At the PBEsol level, Ta5WNb2C6 (Pm) shows a mean bond length at the Ta site for 3-fold coordination of 2.167 Å and a mean bond length at the W site for 3-fold coordination of 2.206 Å.